Compound	Symmetry	System	Functional	Remark	Result
Hf-Ru-Rh compound Hf2RuRh	P4/mmm	2/2 superlattice	MS-PBEl	doubtful: it includes the strain energy of another functional's geometry	E_form -0.9 eV atom⁻¹
Hf-Pd-Ni-Ga compound HfPdNiGa	F-43m	-	WC	-	density of electronic states g(E) within roughly 0.4 eV on either side of the Fermi level 0.599 states/eV per atom
hafnium tantalum tungsten silicide Hf2TaWSi2	Pmn2_1	2/2 superlattice	r2SCAN	-	E_form -0.7 eV atom⁻¹
ordered AlSb0.5As0.5	P-6m2	3/3 superlattice	HSE06	-	calculated electronic band gap 0.0 eV
ordered V3Al0.5Ga0.5	P-4m2	2/2 superlattice	PBEsol	-	volume per atom 13 Å^3/atom
Y2Co3RuGe4	P-4m2	-	r2SCAN	-	magnetization M 0.1 μ_B/atom
calcium magnesium nitride Ca3MgN	Pm-3m	-	HSE06	-	density of electronic states g(E) within roughly 0.4 eV on either side of the Fermi level 0.508 states/eV per atom; Hill-averaged shear modulus GH 32.07 GPa; modulus of elasticity (Hill average) 77.65 GPa; C11 79.59 GPa; C12 27.28 GPa; C44 36.76 GPa
Sr2Fe2Bi2N	C2/m	-	PET-OMat-S (machine-learned potential)	not the ground state	Hill-averaged shear modulus GH 19.12 GPa; modulus of elasticity (Hill average) 50.35 GPa; frequency of the highest optical mode at Γ in the computed cell 878.0 1/cm; Poisson's ratio from the Hill-averaged bulk and shear moduli 0.317; longitudinal sound speed in the polycrystalline material 3.116 km s⁻¹; S-wave velocity of the polycrystalline material 1.614 km s⁻¹
cubic perovskite potassium trifluorozincate	-	-	HSE06@PBE	-	calculated electronic band gap 6.3 eV
niobium aluminum antimonide Nb6AlSb	Pm-3	1/1 superlattice	PBEsol	-	volume per atom 18 Å^3/atom
tin zinc sulfide SnZnS2	-	2D slab, 180°-twisted bilayer, S-on-S stacking	HSE06	doubtful	E_vac − EF 3.2 eV
lanthanum nickel germanide LaNiGe2	Cmcm	-	mBEEF	-	density of electronic states g(E) within roughly 0.4 eV on either side of the Fermi level 0.431 states/eV per atom
rubidium zirconium bromide Rb2ZrBr6	Fm-3m	-	HSE06	-	volume per atom 36 Å^3/atom
Ag-Sn compound Ag5Sn	Cmmm	-	LDA	-	volume per atom 17 Å^3/atom
Nb-Mo-Ir-Co compound NbMoIr2Co4	Pm	1/1 superlattice	BEEF-vdW	-	density of electronic states g(E) within roughly 0.4 eV on either side of the Fermi level 0.942 states/eV per atom
Pt-Co-Ni compound Pt4CoNi	P4/nmm	-	PBEsol	-	E_form -0.1 eV atom⁻¹
MnFeCoGa	Pmm2	2 + 2 superlattice	r2SCAN	doubtful: the cell may not be fully relaxed	589 nm reflectivity 49.19 %; 589 nm refractive index 2.876; optical extinction coefficient at a wavelength of 589 nm 2.760; 193 nm refractive index 1.639; optical extinction coefficient at a wavelength of 193 nm 1.849
nickel platinum germanide NiPtGe4	P2/m	1/1 superlattice	HISS	-	density of electronic states g(E) within roughly 0.4 eV on either side of the Fermi level 0.259 states/eV per atom
TiAg	Pmma	-	LDA (VWN)	-	density of electronic states g(E) within roughly 0.4 eV on either side of the Fermi level 1.355 states/eV per atom; spin polarisation near the Fermi level -1.08 %
SrCaPt4Sb4	P4mm	1 + 1 superlattice	r2SCAN	-	density 10.04 g/cm3; mean nearest-neighbour (NN) spacing 2.798 angstrom; unit cell dimension a 4.681 angstrom; c lattice constant 10.53 angstrom; average nearest-neighbor distance around Sr (CN = 18) 3.601 angstrom; average nearest-neighbor distance around Ca (CN = 18) 3.578 angstrom
cerium tin oxide CeSnO4	P4/nmm	2/2 superlattice	HSE06	-	density 7.467 g/cm3; mean nearest-neighbour (NN) spacing 2.252 angstrom; unit cell dimension a 3.695 angstrom; c lattice constant 10.52 angstrom; average nearest-neighbor distance around Ce (CN = 8) 2.307 angstrom; average nearest-neighbor distance around Sn (CN = 8) 2.229 angstrom
tantalum rhodium antimonide Ta6RhSb	P-4m2	2/2 superlattice	HSE06	-	calculated electronic band gap 0.0 eV
SnAg2AsSe2S2	P1	1/1 superlattice	HSE06	doubtful: it includes the strain energy of another functional's geometry	E_form -0.2 eV atom⁻¹
Fe-Ni compound FeNi4	I4/m	-	MEAM (force field)	-	K0 181 GPa